First-principles data

formula & case & method & remark & result \\
\hline
SiH2Cl2 adsorbed on Si-terminated NiSi2(111) precovered with 5.2 CH2CHCH2 per nm² & 1.15 nm² cell & rev-vdW-DF2 & the surface itself rearranges; the layer has a lower arrangement that the search missed; the search may have missed a lower arrangement of the layer & Cl-Si bond length within the adsorbate 2.06 Å; Si-H bond length within the adsorbate 1.48 Å \\
SiCl$_{4}$ on the Si-terminated CoSi$_{2}$(111) surface bearing 3.4 acetylacetonate ligands per nm² & 1.49 nm² cell, acac: acetylacetonate & rev-vdW-DF2 & the surface itself rearranges; the layer rearranges into a lower form than its reference; the layer has a lower arrangement that the search missed & Cl-Si bond length within the adsorbate 2.04 Å \\
Si$_{2}$Cl$_{6}$ adsorbed on Si-terminated NbSi$_{2}$(10$\bar{1}$2) with 3.9 × 10¹⁴ atoms/cm² of predeposited Si & A = 1.53 nm² & rev-vdW-DF2 & the search may have missed a lower arrangement of the layer & Cl-Si bond length within the adsorbate 2.06 Å; Si-Si bond length within the adsorbate 2.37 Å \\